Calculated properties

When TiNbSi4 (P-1) is calculated with r2SCAN meta-GGA, the calculated band gap is 0.0 eV.

We ran CAM-B3LYP on ordered In0.25Ga0.75As (R3m, no. 160) and found that its volume is 24 Å³/atom.

We ran DFT (PBEsol) on MoSiC2 (Pmn2_1, no. 31) and found that its energy of formation is 0.3 eV/atom.

When bismuth selenobromide (P2_1/m, no. 11) is calculated with r²SCAN+D3(BJ)-ATM, the calculated band gap is 1.5 eV. In the lab, BiSeBr (Pnma) shows an optical gap of 1.54 eV (light polarised E perpendicular to c).

When La2AgZn3 (P-6m2, no. 187) is calculated with r2SCAN meta-GGA, the volume is 23 Å³/atom.

We ran r2SCAN meta-GGA on BaSI (Immm) and found that its density is 4.120 g/cm³, its mean distance to the nearest neighbour is 2.946 Å, its lattice constant a is 4.553 Å, its lattice constant b is 6.869 Å, its lattice constant c is 15.28 Å and its mean distance from the S site to its first shell of neighbours is 2.113 Å.

When Sc4SiSe3 (I4/mmm, no. 139) is calculated with DFT-LDA, the density of states within about 0.2 eV of the Fermi level is 0.402 states/eV per atom.

When LiBiCl6 (P312, no. 149) is calculated with HISS+SOC, the volume is 25 Å³/atom.